compound, system, functional, remark, result
"SiH3Cl adsorbed on bare Si(100), with buckled dimers (p(2×2))", "coverage 0.85 per nm², intact", HSE06-D3//r2SCAN+rVV10, "the same calculation in r2SCAN+rVV10 missed its lab check; at best metastable, as a reacted form is lower in r2SCAN+rVV10", adsorption energy (negative if bound) -0.62 eV
MoO2Br adsorbed on the Mo(110) surface precovered with 10.7 × 10^14 O atoms/cm², cell cross-section 1.12 nm^2, optB88-vdW//rev-vdW-DF2, "the same calculation in rev-vdW-DF2 missed its lab check on clean surfaces; the layer rearranges into a higher form than its reference, and a lower one may exist; the layer has a lower arrangement that the search missed", adsorption energy (negative if bound) -3.89 eV
(CH3)3SiCl adsorbed on bare Ti(0001), 0.84 intact molecules per nm², vdW-DF2, "the same calculation in r2SCAN+rVV10 missed its lab check; at best metastable, as a reacted form is lower in r2SCAN+rVV10", adsorption energy (negative if bound) -0.51 eV
"trisilylamine adsorbed on Si0.5Ge0.5(100)-(2×1), with one Cl on each dimer atom", 0.82 intact molecules per nm², RPBE-D3//r2SCAN+rVV10, "not checked against measurements; one random arrangement of the alloy; at best metastable, as a reacted form is lower in r2SCAN+rVV10", adsorption energy (negative if bound) -0.29 eV
isobutane adsorbed on α-cristobalite SiO2(101) with 4.9 single silanols per nm², 0.61 intact molecules per nm², rev-vdW-DF2//r2SCAN+rVV10, the same calculation in r2SCAN+rVV10 missed its lab check, adsorption energy (negative if bound) -0.32 eV
"Sn(NMe2)4 adsorbed on hydroxylated anatase TiO2(001), with 4.7 terminal OH per nm²", 0.78 intact molecules per nm², RPBE-D3//r2SCAN+rVV10, not checked against measurements; the real surface's reconstruction is left out, adsorption energy (negative if bound) -1.32 eV
H2O adsorbate on a hydroxylated monoclinic ZrO2(-111) surface with a bridging OH coverage of 4.5 per nm², 0.75 intact molecules per nm², r2SCAN+rVV10, not checked against measurements; a bond of the surface opens, adsorption energy (negative if bound) -1.23 eV
H2O adsorbed on bare amorphous InGaZnO4, "coverage 0.86 per nm², intact", rev-vdW-DF2//r2SCAN+rVV10, "not checked against measurements; one small patch, and a learned potential made the glass; at best metastable, as a reacted form is lower in r2SCAN+rVV10", adsorption energy (negative if bound) -1.26 eV
"SiH4 on AlN(10-10) with NH2 on all top Al sites and H on all top N sites, one per site", 1.08 intact molecules per nm², RPBE-D3//r2SCAN+rVV10, not checked against measurements, adsorption energy (negative if bound) -0.24 eV
"AlF3 adsorbed on hydroxylated α-Al2O3(0001), with 15.3 bridging OH per nm²", "coverage 0.73 per nm², intact", RPBE-D3//r2SCAN+rVV10, "not checked against measurements; counts from the monomer, though the vapour can be largely dimers", adsorption energy (negative if bound) -2.48 eV
SiHCl3 adsorbed on the (111) facet of CoSi2 with Si as the terminating layer, -, optB88-vdW//rev-vdW-DF2, the same calculation in rev-vdW-DF2 missed its lab check, "adsorption energy (negative if bound) -0.50 eV; formation energy (against HCl(g), SiH4(g) and H2(g)) -3.00 eV"
"Si(OEt)4 adsorbed on Ge(100)-(2×1), with one Cl on each dimer atom", 0.78 intact molecules per nm², ωB97M-V//r2SCAN+rVV10, not checked against measurements, adsorption energy (negative if bound) -0.63 eV
cyclo-CH2CH2CH2CHCH adsorbed on Ir(111), -, optB88-vdW//rev-vdW-DF2, the same calculation in rev-vdW-DF2 missed its lab check, adsorption energy (negative if bound) -1.52 eV; formation energy (against CH4(g) and H2(g)) 3.28 eV
SiH2I2 adsorbed on the (10-12) facet of TaSi2 with Si as the terminating layer, -, r2SCAN+rVV10//rev-vdW-DF2, "the same calculation in rev-vdW-DF2 missed its lab check; some starts fell apart, so it may be short-lived", "adsorption energy (negative if bound) -1.15 eV; formation energy (against HI(g), SiH4(g) and H2(g)) -2.56 eV"
XeF2 adsorbed on amorphous Si3N4 with 4.3 NH2 and 4.3 NH per nm², "coverage 0.86 per nm², intact", rev-vdW-DF2//r2SCAN+rVV10, "not checked against measurements; one small patch, and a learned potential made the glass; the surface is metastable, as it has a lower form; at best metastable, as a reacted form is lower in r2SCAN+rVV10", adsorption energy (negative if bound) -0.42 eV
InMe3 adsorbed on bare monoclinic HfO2(-111), 0.76 intact molecules per nm², r2SCAN+rVV10, not checked against measurements, adsorption energy (negative if bound) -1.58 eV